DFT results

compound; symmetry; method; DOS within ~0.2 eV of EF [states/eV per atom]
Ge1 Ru6 Si2; P-6, No. 174; DFT-r2SCAN; 0.646